Compound	Symmetry	Method	Colour CIELAB (L*)	Colour CIELAB (a*)	Colour CIELAB (b*)	Colour CIELAB (C*)
orthorhombic Ag2K3F7	Ccce	r2SCAN	74	5	89	89
tetragonal SnRhNiLaP	P4/nmm	r2SCAN	72	1	2	2
tetragonal AlPd2La2	P4/mbm	r2SCAN	77	5	5	7
tetragonal BiLa5S4	I4/mmm	r2SCAN+rVV10	54	-5	-1	5